First-principles data

compound	space group	system	theory	remark	E_f [eV]
tetragonal PbGe₃	P4̄m2, no. 115	neutral antisite germanium on the lead sublattice (Ge_Pb), germanium-rich, 32 atoms/cell	SevenNet-l3i5 (machine-learned potential)	-	0.2
cubic AlMo₂W	Fm3̄m, no. 225	neutral antisite molybdenum on the aluminum sublattice (Mo_Al), pure-element reservoirs, 32-atom supercell	r2SCAN meta-GGA	-	-0.2
tetragonal NbSr₂O₄	I4/mmm, no. 139	neutral oxygen vacancy defect (Vac_O) (next to 1 Nb), pure-element reservoirs, 35-atom supercell	DFT (PBEsol)	-	5.7
rhombohedral CuAuRh₂Mg₄	R3̄m, no. 166	neutral magnesium vacancy defect (Vac_Mg) (8-fold site), pure-element reservoirs, 32-atom supercell	MACE-MPA-0 (machine-learned potential)	-	2.3
cubic GaMg₆O₈	Fm3̄m, no. 225	neutral magnesium vacancy defect (Vac_Mg), pure-element reservoirs, 30-atom supercell	vdW-DF-C09	doubtful: it includes the strain energy of another functional's geometry	9.2
Hf3ZrC2Sn2	P3m1	neutral Zr-on-Hf antisite (site 2 of 3), 32-atom cell, from the pure elements	r2SCAN meta-GGA	-	-0.1
TiMoCN	P63mc	neutral Mo-on-Ti antisite, 32-atom cell, from the pure elements	DFT-LDA	doubtful: it includes the strain energy of another functional's geometry	0.6
cubic AuLi₂Ge	F4̄3m, no. 216	neutral gold vacancy defect (Vac_Au), pure-element reservoirs, 32-atom supercell	DFT (PBEsol)	-	1.9
triclinic Pb₇SeTe₆	P1̄, no. 2	neutral lead vacancy defect (Vac_Pb) (site 1 of 4), pure-element reservoirs, 28-atom supercell	TPSS	doubtful: it includes the strain energy of another functional's geometry	2.0
C49 titanium disilicide	-	neutral titanium vacancy defect (Vac_Ti), titanium-rich, 30 atoms/cell	OFR2	doubtful: it includes the strain energy of another functional's geometry	2.9
hexagonal Ni₆RhFe	P6̄m2, no. 187	neutral antisite iron on the nickel sublattice (Fe_Ni) (site 2 of 2), pure-element reservoirs, 24-atom supercell	mBEEF	doubtful: it includes the strain energy of another functional's geometry	-0.1
trigonal AlCuCo	P3m1, no. 156	neutral copper vacancy defect (Vac_Cu), pure-element reservoirs, 27-atom supercell	DFT (PBEsol)	-	1.3
TaNbMo4P6	P-6m2	neutral Mo-on-Nb antisite, 48-atom cell, from the pure elements	SevenNet-l3i5 (machine-learned potential)	-	1.0
tetragonal NbScGe	I4/mmm, no. 139	neutral scandium vacancy defect (Vac_Sc), pure-element reservoirs, 30-atom supercell	r2SCAN meta-GGA	-	3.4
HC2N3	Cmc21	neutral N interstitial, 48-atom cell, from the pure elements	HSE06 hybrid DFT	-	7.5
monoclinic Al₂In₃AsSb₄	C2, no. 5	neutral antimony vacancy defect (Vac_Sb) (next to 2 Al and 2 In), pure-element reservoirs, 30-atom supercell	HSE06 hybrid DFT	doubtful: it includes the strain energy of another functional's geometry	3.5
tetragonal ZnRh₂LaSi	P4/nmm, no. 129	neutral interstitial hydrogen (Hᵢ), pure-element reservoirs, 30-atom supercell	r2SCAN+rVV10+SOC	doubtful: it includes the strain energy of another functional's geometry	0.0
RuRh2Pt6	C2/m	neutral Pt vacancy (next to 6 Pt, 5 Rh and 1 Ru), 36-atom cell, from the pure elements	HSE06 hybrid DFT	doubtful: it includes the strain energy of another functional's geometry	1.2
rhombohedral Al₃Co₃Si	R3̄m, no. 166	neutral silicon vacancy defect (Vac_Si), pure-element reservoirs, 28-atom supercell	PET-OMat-S (machine-learned potential)	-	2.2
Hf2Ti2Al3	Cmmm	neutral Hf vacancy, 28-atom cell, from the pure elements	mBEEF	doubtful: it includes the strain energy of another functional's geometry	3.9
rhombohedral Ni₃PdSe₆	R3, no. 146	neutral palladium self-interstitial (Pdᵢ), pure-element reservoirs, 30-atom supercell	SevenNet-0 (machine-learned potential)	-	-0.2
triclinic Mo₁₃W₂	P1̄, no. 2	neutral tungsten vacancy defect (Vac_W), molybdenum-rich, 30 atoms/cell	r2SCAN+SOC	doubtful: it includes the strain energy of another functional's geometry	3.2
cubic CoCaNaH₆	F4̄3m, no. 216	neutral calcium vacancy defect (Vac_Ca), pure-element reservoirs, 36-atom supercell	DFT-LDA	doubtful: it includes the strain energy of another functional's geometry	7.5
Sc3InO	Pm-3m	neutral In vacancy, 35-atom cell, from the pure elements	OFR2	doubtful: it includes the strain energy of another functional's geometry	3.6
orthorhombic Ni₈Ge₃Si	Imm2, no. 44	neutral nickel vacancy defect (Vac_Ni) (site 1 of 5), pure-element reservoirs, 36-atom supercell	r2SCAN+rVV10	-	0.0
trigonal V₂HfSrO₈	P3̄m1, no. 164	neutral vanadium self-interstitial, pure-element reservoirs, 36-atom supercell	r2SCAN+D3(BJ)-ATM	-	1.0
tetragonal Ga₄CuRh₃Sr₂	P4̄m2, no. 115	neutral antisite gallium on the rhodium sublattice (Ga_Rh) (5-fold site), pure-element reservoirs, 30-atom supercell	DFT (PBEsol)	-	0.6
Ga6Al2P3As5	Pm	neutral Al-on-P antisite (site 1 of 3), 32-atom cell, from the pure elements	mBEEF	doubtful: it includes the strain energy of another functional's geometry	2.8
orthorhombic Ta₂HfC₂	Immm, no. 71	neutral tantalum vacancy defect (Vac_Ta), pure-element reservoirs, 35-atom supercell	r2SCAN meta-GGA	-	4.6
monoclinic ThLi₂Cs₂Se₄	C2/m, no. 12	neutral selenium vacancy defect (Vac_Se) (3-fold site), pure-element reservoirs, 27-atom supercell	HSE06 hybrid DFT	doubtful: it includes the strain energy of another functional's geometry	5.0
AgCrTiS4	P2	neutral S vacancy (next to 2 Ag, 1 Cr and 2 Ti), 28-atom cell, from the pure elements	GAM	doubtful: it includes the strain energy of another functional's geometry	0.8
monoclinic HgCd₂Mg₂Te₅	C2, no. 5	neutral antisite tellurium on the cadmium sublattice (Te_Cd), pure-element reservoirs, 30-atom supercell	r2SCAN meta-GGA	-	2.5